According to HSE06 at r2SCAN's lattice, O_i–In_Si in c-silicon (Cs geometry, charge q = 0) has a mean distance from O to 2 Si neighbours (for the defect's O, 64-site cell, one k-point) of 1.627 Å.